Formula; Symmetry; Functional; Energy relative to the P41212 structure [meV/atom]
hexagonal SiO2 (silica); P6222, #180; WC; 9.75